Computed values

rev-vdW-DF2 run on AlH3(N(CH3)3) adsorbed on Al/Sc-terminated Al3Sc(111) precovered with 16.4 Al per nm², 1.16 nm² cell (remark: the surface itself rearranges) finished: shortest Al(adsorbate)–Al(surface) bond length = 2.77 Å, shortest interfacial H–Al bond, adsorbate H to surface Al = 1.69 Å, r(Al–N) within the adsorbate = 2.11 Å, r(C–N) within the adsorbate = 1.49 Å, maximum Al-H bond length within the adsorbate = 1.89 Å
rev-vdW-DF2 run on Al(C2H5)2(EtCp) adsorbed on Al-terminated RuAl(100) finished: shortest Al(adsorbate)–Al(surface) bond length = 2.52 Å, shortest interfacial Al–Ru bond, adsorbate Al to surface Ru = 2.73 Å, shortest interfacial C–Al bond, adsorbate C to surface Al = 2.12 Å, maximum Al-C bond length within the adsorbate = 2.38 Å, longest intra-adsorbate C-C bond length = 1.59 Å
rev-vdW-DF2 run on Al(hfac)Cl adsorbed on Al-terminated θ-CuAl2(001), hfac: hexafluoroacetylacetonate finished: shortest Al(adsorbate)–Al(surface) bond length = 2.63 Å, shortest interfacial O–Al bond, adsorbate O to surface Al = 1.90 Å, shortest interfacial C–Al bond, adsorbate C to surface Al = 2.23 Å, r(Al–Cl) within the adsorbate = 2.11 Å, maximum Al-O bond length within the adsorbate = 1.87 Å, maximum O-C bond length within the adsorbate = 1.47 Å